First-principles data

formula  space group  theory  atomic volume [Å³ per atom]
Y2Sc3In3N8  Pmm2  DFT-PBE  12.9